Calculated properties

Rh$_{7}$Sc [Fm-3m, no. 225] | r2SCAN | formation energy: -0.36 eV per atom
SiB3 [Imma] | r²SCAN+rVV10 | formation energy: -0.04 eV per atom
Ga$_{3}$ZnCa$_{2}$ [Cm, no. 8] | r2SCAN | formation energy: -0.55 eV per atom
MoTeSe [P-3m1, no. 164] | r²SCAN+rVV10 | formation energy: -0.50 eV per atom
Ba2TmGaSe5 [Cmc21] | r²SCAN+rVV10 | formation energy: -1.93 eV per atom
GaOs$_{2}$Th$_{2}$ [C2/c, no. 15] | r²SCAN+rVV10 | formation energy: -0.43 eV per atom
Co$_{2}$CaSi$_{3}$ [Cmcm, no. 63] | r2SCAN | formation energy: -0.51 eV per atom
Ni$_{4}$ErP$_{2}$ [P4$_{2}$/mnm, no. 136] | r2SCAN | formation energy: -0.88 eV per atom
FeZrP [Pnma, no. 62], no spin | r²SCAN+rVV10 | formation energy: -0.99 eV per atom
Na3Cu2H6 [I4/mmm] | r2SCAN | formation energy: -0.14 eV per atom
Sm2InTe [Cmcm, orthorhombic] | r²SCAN+rVV10 | formation energy: -1.19 eV per atom
Ga$_{3}$Fe$_{7}$ [R-3m, no. 166] | r2SCAN | formation energy: -0.05 eV per atom
PoO2 [Fm-3m] | r2SCAN | formation energy: -1.02 eV per atom; vs measured: formation enthalpy = -252 kJ/mol (cubic, 298.15 K)
In$_{3}$Ag$_{3}$Ba [Pmmn, no. 59] | r2SCAN | formation energy: -0.31 eV per atom
TaZrC$_{2}$ [R-3m, no. 166] | r²SCAN+rVV10 | formation energy: -0.93 eV per atom
ZrTi2 [P6/mmm] | r2SCAN | formation energy: 0.03 eV per atom
Ga$_{2}$Pd$_{2}$Sm [I4/mmm, no. 139] | r2SCAN | formation energy: -0.83 eV per atom
Ga$_{2}$Sc$_{2}$Y$_{2}$O [I4/mmm, no. 139] | r2SCAN | formation energy: -1.47 eV per atom
Th$_{2}$CN [R-3m, no. 166] | PBEsol | formation energy: -0.98 eV per atom
monoclinic MnCuO$_{2}$ | r2SCAN | formation energy: -1.52 eV per atom
Bi$_{2}$Si$_{3}$O$_{9}$ [P6$_{3}$/m, no. 176] | r²SCAN+rVV10 | formation energy: -2.49 eV per atom
Y$_{15}$SrSi$_{16}$ [Cmm2, no. 35] | r2SCAN | formation energy: -0.86 eV per atom
Cu2VO3(AsO4) [Cc] | r²SCAN+U+rVV10 | formation energy: -1.48 eV per atom
Ti2V2C3 [R-3m] | r²SCAN+rVV10 | formation energy: -0.83 eV per atom